Simulation summary

Calculations on the decomposition of surface-bound N2H4 to surface-bound NH2NH and H on Mo(110) with 2.9 coadsorbed (CH3)3CN per nm² (simulation cell of 1.75 nm² in the surface plane) with r²SCAN+rVV10//rev-vdW-DF2 (remark: not checked against measurements) yield a reaction energy relative to isolated adsorbed species, without coadsorbate interactions of -1.64 eV. Calculations on cyclo[CCCH2CH2CCCHCH]* + O* → cyclo[CCCH2CHCCCHCH]* + OH* on Ir(100) with r²SCAN+rVV10//rev-vdW-DF2 (remark: not checked against measurements) yield a reaction energy relative to isolated adsorbed species, without coadsorbate interactions of -0.22 eV. Calculations on the etch step *TiCl + HCl(g) → *TiCl-Cl + H (on 1 O) (HCl splitting its H-Cl bond; once the site has reacted with 1 HCl) on TiO2 termination of the clean tetragonal SrTiO3(001) surface (lateral cell area of 1.21 nm²) with ωB97M-V//r²SCAN+rVV10 (remark: not checked against measurements; other bonds change too; the product isn't quite the equation's) yield a ΔE from the separated reactants to the product of -1.68 eV. Calculations on the reaction hfac* → CF3C(O)CC(CF3)O* + H* on Al/Cu-terminated θ-CuAl2(101) (hfac: hexafluoroacetylacetonate) with optB88-vdW//rev-vdW-DF2 (remark: not checked against measurements; the surface itself rearranges) yield a reaction energy relative to isolated adsorbed species, without coadsorbate interactions of 0.38 eV. With r²SCAN+rVV10, we obtain for the ligand transfer F* + HCl → Cl* + HF, which hands Cl to the added Ga atom (originally bonded to 6 F) on GaF3(01-12) with one added GaF3 unit (2.01 nm² cell) (remark: not checked against measurements; a surface atom is also pulled from its site; the product has a lower form) an energy of the separated products relative to the separated reactants of 0.14 eV and a product desorption energy of 1.47 eV. With r²SCAN+rVV10//rev-vdW-DF2, we obtain for C–SiCl3 bond scission in cyclo[C(CH3)(SiCl3)CHCHCHCH]* giving (MeCp)* + SiCl3* on Si-terminated HfSi(210) (lattice axes b < c < a) (remark: not checked against measurements) a reaction energy relative to isolated adsorbed species, without coadsorbate interactions of -2.15 eV. With rev-vdW-DF2, we obtain for the reaction CH3N(CH3)CHCH* → N(CH3)2* + C2H2* on Al-terminated NiAl(100) (remark: not checked against measurements) a reaction energy relative to isolated adsorbed species, without coadsorbate interactions of -0.45 eV. Calculations on the etch step (*Ge)2(*GeF)SiF + F(g) → (*Ge)(*GeF)SiF2 + *Ge• (F• breaking the Si-Ge back bond, from the Si side; Ge in place of three of the site's Si neighbours) on Si(100)-(2×1) passivated with one F per dimer atom (two per dimer) (lateral cell area of 1.18 nm²) with RPBE//r²SCAN+rVV10 (remark: not checked against measurements; its electronic state is in doubt) yield a ΔE from the separated reactants to the product of -3.57 eV.